Computed values

first transition state in the aqueous cleavage of the Si-O bond of Si(CH3)F2-OSiH3 (a cluster model of a low-k organosilicate) by water (helped by H3PO4), 3 further explicit waters, etchant at 1 mol/L, associative path; at this point: Si-O forms / B3LYP-D4/C-PCM / Si(central)–O(leaving) bond length: 1.642 Å / magnitude of the imaginary vibrational frequency: 122 cm⁻¹ / forming Si–O bond distance: 2.324 Å / bond angle between the attacking and departing groups: 80 degrees
INT3 of Si-O bond hydrolysis in the SiF3-OSiH3 cluster model of SiO2 in water, 2 further explicit waters, in pure water, associative path; at this point: adduct / B3LYP-D4/C-PCM / Si(central)–O(leaving) bond length: 1.854 Å
first transition state in the aqueous cleavage of the Si-O bond of Si(OSiH3)2F-OSiH3 (a cluster model of SiO2) by acetic acid, 3 further explicit waters, etchant at 1 mol/L, associative path; at this point: Si-O forms / B3LYP-D4/C-PCM / Si(central)–O(leaving) bond length: 1.637 Å / magnitude of the imaginary vibrational frequency: 76 cm⁻¹ / forming Si–O bond distance: 2.188 Å / bond angle between the attacking and departing groups: 83 degrees
intermediate in the aqueous cleavage of the Si-O bond of Si(OH)3-OB(OH)2 (a cluster model of borosilicate glass) by water (helped by NH3), 3 further explicit waters, etchant at 1 mol/L, associative path; at this point: adduct / B3LYP-D4/C-PCM / Si(central)–O(leaving) bond length: 1.812 Å
fifth transition state in the aqueous cleavage of the Si-O bond of Si(NH2)2(OH)-OSiH3 (a cluster model of silicon oxynitride) by HF with H3PO4, 3 further explicit waters, etchant at 1 mol/L, its parts already together, associative path; at this point: H transfer / B3LYP-D4/C-PCM / Si(central)–O(leaving) bond length: 1.841 Å / magnitude of the imaginary vibrational frequency: 447 cm⁻¹
the first intermediate in the aqueous cleavage of the Si-N bond of Si(NHSiH3)F2-NHSiH3 (a cluster model of silicon nitride) by H3PO4, 3 further explicit waters, etchant at 1 mol/L, associative path; at this point: adduct / B3LYP-D4/C-PCM / Si–O distance to the incoming group: 1.942 Å / ∠(new bond, bond to LG): 87 degrees
the second transition state in the aqueous cleavage of the Si-O bond of Si(OH)3-OSi(CH3)3 (a cluster model of a silylated oxide or low-k film) by F⁻, 3 further explicit waters, etchant at 1 mol/L, associative path; at this point: Si-O breaks / B3LYP-D4/C-PCM / Si(central)–O(leaving) bond length: 2.494 Å / magnitude of the imaginary vibrational frequency: 76 cm⁻¹
the product complex of the gas-phase ligand exchange Cu(acac)2 + SiCl4 → Cu(acac)Cl + SiCl3OC(CH3)(CHC(CH3)(O)), doublet; acac: acetylacetonate / ωB97X-D3(BJ) / Si–O separation for the bond created by the reaction: 1.70 Å / MBO of the Si–O bond that forms in the reaction: 1.74
third transition state in the aqueous cleavage of the Si-O bond of Si(OH)3-OB(OH)3⁻ (a cluster model of borosilicate glass) by H2F3⁻, 3 further explicit waters, etchant at 1 mol/L, associative path; at this point: Si-O breaks / B3LYP-D4/C-PCM (remark: continuum solvation is poor at so high a charge) / Si(central)–O(leaving) bond length: 2.255 Å / magnitude of the imaginary vibrational frequency: 128 cm⁻¹
third intermediate in the aqueous oxidation of the Si-Si bond of SiF3-SiH3 (a cluster model of silicon) by HO2⁻, 3 further explicit waters, etchant at 1 mol/L, multistep oxidation; at this point: adduct / B3LYP-D4/C-PCM / Si–O distance to the incoming group: 1.772 Å / ∠(new bond, bond to LG): 88 degrees
first transition state of Si-O bond breaking in the wet etching of SiO2 by aqueous HF2⁻ (cluster model SiF3-OSi(OH)3), 1 further explicit water, etchant at 1 mol/L, associative path; at this point: Si-F forms / B3LYP-D4/C-PCM / Si(central)–O(leaving) bond length: 1.587 Å / magnitude of the imaginary vibrational frequency: 93 cm⁻¹ / forming Si–F bond distance: 2.336 Å / bond angle between the attacking and departing groups: 83 degrees
second intermediate in the aqueous cleavage of the Si-O bond of SiF3-OTi(OH)3 (a cluster model of a silicate of Ti) by water (helped by H3PO4), 3 further explicit waters, etchant at 1 mol/L, associative path; at this point: adduct / B3LYP-D4/C-PCM / Si(central)–O(leaving) bond length: 1.660 Å
second intermediate in the aqueous cleavage of the Si-O bond of Si(OH)3-OH by HF, 4 further explicit waters, etchant at 1 mol/L, associative path; at this point: adduct / B3LYP-D4/C-PCM / Si(central)–O(leaving) bond length: 1.851 Å / Si–F distance to the incoming group: 1.713 Å / ∠(new bond, bond to LG): 179 degrees
first transition state in the aqueous cleavage of the Si-O bond of SiF-O at a corner of the cube Si8O12, whose other corners bear H (a cluster model of SiO2) by HF with H3O⁺, 3 further explicit waters, etchant at 1 mol/L, its parts already together, associative path; at this point: Si-F forms and H transfer / B3LYP-D4/C-PCM / Si(central)–O(leaving) bond length: 1.620 Å / magnitude of the imaginary vibrational frequency: 252 cm⁻¹ / forming Si–F bond distance: 2.106 Å / bond angle between the attacking and departing groups: 82 degrees
first intermediate in the aqueous cleavage of the Si-O bond of Si(CH3)(OH)2-OSiH3 (a cluster model of a low-k organosilicate) by water, 2 further explicit waters, in pure water, associative path; at this point: adduct / B3LYP-D4/C-PCM / Si(central)–O(leaving) bond length: 1.802 Å
intermediate 2 of the aqueous SiF3-OSiH3 + HF reaction (Si-O bond breaking, cluster model of SiO2), 1 further explicit water, etchant at 1 mol/L, associative path; at this point: adduct / B3LYP-D4/C-PCM (remark: a structure keeps a stray imaginary mode) / Si(central)–O(leaving) bond length: 1.853 Å